Computed values

crystal, symmetry, functional, remark, result
Ti₅BSb₃, No. 193, r2SCAN, -, magnetic moment per atom 0.00 Bohr magnetons per atom
CaCu₂Ga, No. 166, PBEsol, -, calculated electronic band gap 0.00 eV
Mg7Co3O9, P4/mmm, r2SCAN, the magnetic order is undecided, magnetic moment per atom 0.37 Bohr magnetons per atom
ErPaO₄, No. 123, r2SCAN, -, E_form -4.05 eV atom⁻¹
SrLaCr2O6, P1, r2SCAN+U, -, largest site-resolved magnetic moment 2.26 μB; magnetisation μ0M 0.00 T
Na2AgHgF6, P21/c, r2SCAN, -, density 5.33 g cm⁻³; energy above the convex hull of competing phases 27 meV atom⁻¹; cohesive energy 3.12 eV atom⁻¹
Na₂OsNbO₆, No. 12, r2SCAN, -, largest site-resolved magnetic moment 1.10 μB; magnetisation μ0M 0.00 T; absolute spin polarisation at the Fermi level 0.0 %; min(E_non-FM) − EFM -190 meV per magnetic atom
Ca₂MnOsO₆, No. 14, r2SCAN, -, E_form -2.33 eV atom⁻¹